Formula, Symmetry, Functional, Mass density [g/cc], Energy relative to competing phases [meV per atom], Cohesive energy [eV atom⁻¹], D(E_F) [per eV per atom]
Sr2AgGe2, C2/m, r²SCAN, 5.32, 12, 3.43, 0.41